{"formula": "bare Ir(111) substrate", "case": "ordered monolayer of the phosphonic acid C12H27O3P (R-PO(OH)2 → RPO3* + H2, R = dodecyl), 1-molecule cell, 5.24 molecules/nm²", "xc": "rev-vdW-DF2", "remark": "not checked against measurements", "work function Φ of the uncoated substrate [eV]": 5.79}
{"formula": "a shorted capacitor of polar (Pca21) Hf0.5Zr0.5O2 (111) between Pt(111) electrodes", "case": "6 cation planes thick, ordered alloy, fcc Pt strained to fit the film, abrupt single-domain model, polarization counted from cubic fluorite, with 1/2 H added for each outermost cation at its top interface, polarized toward the top interface", "xc": "PBEsol on r2SCAN+rVV10 geometries", "remark": "not checked against measurements; an electrode reconstructed; an electrode reconstructed in the reference capacitor", "top-interface n-type SBH change from its stoichiometric value [eV]": -0.22}